Calculated properties

| compound | symmetry | case | functional | remark | largest spin moment on one atom [μB] |
|---|---|---|---|---|---|
| CrKS2O8 | No. 147 | - | r²SCAN | - | 2.569 |
| CrCoO4 | No. 15 | - | r²SCAN | - | 2.579 |
| Cd2CuP2O8 | P-1 | (001) surface, 19.5 Å film | r²SCAN | - | 0.703 |
| SrCuCo2F8 | Cmmm | (010) surface, 7.2 Å film | HSE | - | 2.717 |
| Ti2NiO5 | No. 63 | - | r2SCAN+rVV10 | - | 1.653 |
| NiBa3N2O | No. 123 | phosphorus-for-nitrogen substitution (P_N), 1 out of 8 | HSE | doubtful | 1.205 |
| CuSiO3 | No. 51 | - | PBEsol+D3(BJ) | not the ground state | 0.611 |
| Gd2Si2O7 | No. 12 | - | TASK | - | 6.747 |